Calculated properties

wurtzite AlN in P63mc, Ir on Al's site, charge -2, spin 1, about C3v symmetry, nucleus: N with 4 Al at 1.87 to 1.92 Å, 3.44 Å from the atom with the most spin, mean of 6 alike; r²SCAN on HSE06 geometries; quadrupole coupling eQVzz/h of ¹⁴N: -0.16 MHz; net spin on the atom (in its Voronoi cell): 0.011 electrons
h-BN in P6₃/mmc, Al atom occupying a B lattice site (Al_{B}), at the measured lattice, charge -1, spin 1/2, about Cs symmetry, nucleus: N with 3 B at 1.44 to 1.50 Å, 1.5 Å from the atom with the most spin; r²SCAN on HSE06 geometries (remark: this charge is never the stable one); quadrupole coupling eQVzz/h of ¹⁴N: 0.81 MHz; net spin on the atom (in its Voronoi cell): 0.081 electrons